Computed values

Task: estimate the PBEsol result for the neutral point defect V<sub>Ge</sub> (4-fold site) in Au4 Ge3 Sr2 Zn1 in P-4m2 (30-atom cell, from the pure elements).
Answer: energy of formation 1.4 eV

Q: What does SevenNet-l3i5 (machine-learned potential) give for the neutral point defect V<sub>Se</sub> in Hg1 Li2 Se4 Si1 in I-42m (32-atom cell, from the pure elements)?
A: The energy of formation is 2.2 eV.